{"compound": "cubic lanthanum aluminate", "system": "+2% biaxial strain in the (001) plane, other dimensions held", "method": "DFT (PBE)", "strain energy per atom [meV/atom]": 11.40, "half-trace of the in-plane stress tensor (compression negative) [GPa]": 8.107}